Calculated properties

crystal	space group	system	theory	specific surface energy [J/m^2]
CaPdHg₅	#123	(101) surface plane	r2SCAN	0.58
Sn₁₅SiH₆₄	#1	(10-1) surface plane	r2SCAN+rVV10	0.10
YTa₃N₆	#26	(001) surface plane	r2SCAN	1.27
Hg₃SeS₂	#9	(101) surface plane	r2SCAN	0.23
Y₂Rh₃Ge	#166	(11-23) surface plane	r2SCAN	1.59
Hf₇N₈	#2	(1-20) surface plane	r2SCAN	1.61
BaMg2O3	P-3m1	(01-11) surface	r2SCAN	0.24
SrMg₂N₂	#164	(10-11) surface plane	r2SCAN+rVV10	0.98
BiPd2Te3	P-3m1	(10-11) surface	r2SCAN	0.42
Y₂₄Al₇OsO₄₈	#8	(021) surface plane	r2SCAN	1.12
Ag3Al	Pmmn	(011) surface	r2SCAN	1.03
C49 HfGe₂	-	(001) surface plane	r2SCAN	1.15
RaTi2O5	Pnma	(100) surface	r2SCAN	0.79
Hf2ZrN2	R-3m	(01-18) surface	r2SCAN+rVV10	2.39
Ga₄SbP₃	#121	(103) surface plane	r2SCAN+rVV10	1.00
Sn15CH64	P1	(10-1) surface	r2SCAN+rVV10	0.09
Nb2ReOs	Fm-3m	(211) surface	r2SCAN	2.86
Hg₅TeSe₄	#119	(100) surface plane	r2SCAN	0.18
Pr₃BiO₆	#206	(110) surface plane	r2SCAN	0.89
Ti₂TcOs	#225	(111) surface plane	r2SCAN	3.09
Mn₆Co₅Ga	#156	(01-13) surface plane	r2SCAN	2.29
Ta4Cu3	P6/mmm	(20-21) surface	r2SCAN	2.58
K₈Ag₈Bi₇RhCl₄₀	#2	(10-1) surface plane	r2SCAN	0.10
perovskite CaTcO₃	-	(121) surface plane	r2SCAN	1.56